rev-vdW-DF2 gives ordered Ta0.6Nb0.4W (space group P2/m) a density of states N(E) averaged over approximately E_F ± 0.4 eV of 0.767 states/eV per atom. PBEsol gives rubidium hexachlorotellurate (space group I4/m) a bulk modulus B_0 of 11 GPa. PBEsol+DMFT predicts that CaMn2Bi2 (space group P-3m1) has a largest local d moment surviving at long times in the paramagnet of 4.757 μ_B and a max. instantaneous d moment of 4.783 μ_B. PET-OMat-S (machine-learned potential) predicts that La4Ag3Sn (space group I4/mmm) has a bulk modulus B_0 of 48 GPa. BEEF-vdW predicts that ordered Cd0.5Hg0.5S0.5Se0.5 (space group Pmn2_1) (remark: doubtful: it includes the strain energy of another functional's geometry) has a ΔH_f of -0.32 eV atom⁻¹. PBEsol predicts that FeSi4As2P2 (space group P1) has an energy of mixing ΔE_mix (reference states: FeSi4P4 and FeSi4As4, both in space group P1) of 13.15 meV/atom. SG4 predicts that a (010)-oriented LaNi2Al5 surface (space group Immm) (10.5 Å slab) has a vacuum work function of 3.89 eV. r²SCAN+SOC predicts that a (100)-oriented BaZnAlSi2 surface (space group I-4m2) (6.7 Å slab) has a vacuum work function of 3.40 eV. r2SCAN gives CsTlCl2 (space group R3m) a modulus of rigidity (Hill average) of 6.05 GPa, a Hill-averaged Young's modulus of 16.31 GPa, a c11 of 22.08 GPa and a c12 of 14.35 GPa. PBEsol predicts that ordered Al0.25Ga0.75As0.75Sb0.25 (space group Cm) has an average volume per atom of 24.2 A^3/atom. HSE06 gives the Se(Te) defect in Fr2CdTe2 (space group Ibam) (1 out of 12) a calculated widest band gap in the vicinity of the Fermi level of 2.354 eV and a calculated occupied-unoccupied gap of 2.354 eV. r²SCAN+rVV10 gives NiAl7 (space group Fm-3m) (remark: doubtful) a density of states N(E) averaged over approximately E_F ± 0.4 eV of 0.442 states/eV per atom. LDA predicts that the O(i)[0] defect in Mg8In (space group I4/mmm) (Mg-rich environment, 27 atoms per supercell) (remark: doubtful: it includes the strain energy of another functional's geometry) has a defect formation enthalpy ΔH_f of -4.65 eV. PBEsol gives a (001)-oriented chromium(II) bromide surface (space group P4_2/mnm) (7.5 Å slab) a surface formation energy of 0.44 J m⁻². r²SCAN+D3(BJ)-ATM gives the Va(P)[0] defect in ordered In0.5Al0.5P0.5As0.5 (space group I2_12_12_1) (supercell of 32 atoms) (remark: doubtful: the moment doesn't fit the electron count, so bands are partly filled on this k-mesh) a net μ_spin per cell of 0.778 μ_B and a largest local magnetic moment (spin contribution) of 0.066 μ_B. HISS gives a (10-10)-oriented Y3Rh2Au3 surface (space group P-62m) (6.2 Å slab) a density of states N(E) averaged over approximately E_F ± 0.2 eV of 0.411 states/eV per atom.